Computed values

r2SCAN run on Mo on CdZnTe2(001) finished: interfacial energy γ = 1.34 J/m²
r2SCAN run on Si(110) with a ZrSi2 overlayer, with interfacial Ge finished: interfacial energy γ = 1.30 J/m²
r2SCAN run on 4H-SiC(0001) with a ScGa2 overlayer finished: interfacial energy γ = 1.53 J/m²
r2SCAN run on GaN(000-1) with a Sr overlayer finished: interfacial energy γ = 0.39 J/m²
r2SCAN run on O-terminated diamond(001) with an Au2Pb overlayer finished: interfacial energy γ = -0.86 J/m²
r2SCAN run on CaAg on ZnS(001) finished: interfacial energy γ = -2.32 J/m²
r2SCAN run on O-terminated diamond(001) with a NbGe2 overlayer finished: interfacial energy γ = -1.92 J/m²
r2SCAN run on Zr3In on AlN(10-10) finished: interfacial energy γ = 1.27 J/m²